{"formula": "cubic SrIn2O4", "sg": "No. 227", "xc": "r²SCAN with spin–orbit coupling", "valence spin splitting [meV]": 0.00, "valence spin splitting coefficient α [eV Å]": 0.00, "conduction spin splitting [meV]": 0.00, "conduction spin splitting coefficient α [eV Å]": 0.00}
{"formula": "melilite-type Eu2MgSi2O7", "xc": "r²SCAN shifted to the HSE06 gap", "theoretical onset above band gap [eV]": 0.07, "onset of direct absorption at 10 per μm [eV]": 3.98, "direct absorption at 589 nm [per μm]": 0.00, "efficiency of an ideal solar cell 0.5 μm thick by direct absorption [%]": 14.0}
{"formula": "Bi2MgTe4", "sg": "R-3m", "xc": "r²SCAN+rVV10", "electron density of states mass [m_e]": 0.64, "effective density of conduction states at 300 K [per cm³]": 1.3e+19, "distance to the next conduction band [eV]": 0.59, "hole mass [m_e]": 0.65, "hole density of states mass [m_e]": 0.72, "effective density of valence states at 300 K [per cm³]": 1.5e+19}
{"formula": "monoclinic Ba2SrIn2As4", "sg": "No. 12", "xc": "HSE06", "theoretical least direct gap [eV]": 0.80, "theoretical band gap with spin-orbit coupling [eV]": 0.72}